DFT results

Compound	Symmetry	System	Theory	Remark	Result
tetragonal NiRh2S4	I41/amd	P-on-S substitution, site fraction 1/16	DFT (r2SCAN)	-	substitution energy 0.4 eV
tetragonal Zr4NbC4(001) surface	I4/m	7.0 Å thick film	HSE12s	-	theoretical band gap 0.0 eV
cubic WPd12	Im-3	-	rev-vdW-DF2	-	density of states within about 0.4 eV of the Fermi level 1.165 states/eV per atom
monoclinic Pd5Au2Zn2(001) surface	C2/m	11.3 Å thick film	r2SCAN+SOC	-	density of states within about 0.2 eV of the Fermi level 0.541 states/eV per atom
tetragonal Ir3PtAl4	P4/mmm	neutral interstitial H, 32-atom host supercell	MVS	-	density of states within about 0.4 eV of the Fermi level 0.162 states/eV per atom
orthorhombic K2AuCoO4(010) surface	Amm2	8.8 Å thick film	hybrid DFT (HSE06)	-	theoretical band gap 3.2 eV
monoclinic Cs2PaF7(001) surface	C2/c	3.5 Å thick film	HISS	doubtful: it includes the strain energy of another functional's geometry	surface energy 0.1 J/m²
SrNi2F6	P-31m	(11-20) surface, 7.8 Å film	hybrid DFT (HSE06)	-	ionization potential 8.3 eV
D03 Fe3Ge	-	Ag-on-Fe substitution (next to 8 Fe), site fraction 1/24	N12	doubtful: it includes the strain energy of another functional's geometry	substitution energy 2.1 eV
ZnTe	F-43m	Rh substituting for Zn, 1 in 16	DFT (PBEsol)	doubtful	substitution energy 2.0 eV
tetragonal HfCoGe2	P4/nmm	-	PET-OMat-S (machine-learned potential)	-	shear modulus (Hill average) 76.23 GPa; Young's modulus (Hill average) 191.6 GPa; elastic constant C11 214.1 GPa; elastic constant C12 83.16 GPa; elastic constant C13 100.9 GPa; elastic constant C33 184.2 GPa
orthorhombic Rh4Cu2B3	Amm2	neutral B-on-Rh antisite (site 3 of 4), 36-atom simulation cell, with respect to the elemental phases	MACE-MPA-0 (machine-learned potential)	-	defect formation energy 3.0 eV